When the aqueous cleavage of the Si-O bond of SiF3-OSi(NH2)3 (a cluster model of silicon oxynitride) by water (helped by H3PO4) (3 further explicit waters, etchant at 1 mol/L, associative path) is calculated with ωB97M-V/C-PCM//B3LYP-D4 (remark: this method missed its lab check), the Gibbs energy of the fifth transition state relative to the separated reactants (H transfer, 25 °C) is 19.1 kJ/mol, the Gibbs energy of the fifth intermediate relative to the separated reactants (adduct, 25 °C) is 6.9 kJ/mol, the Gibbs energy of the sixth transition state relative to the separated reactants (Si-O breaks, 25 °C) is 15.0 kJ/mol and the Gibbs energy of the product complex relative to the separated reactants (25 °C) is -6.4 kJ/mol.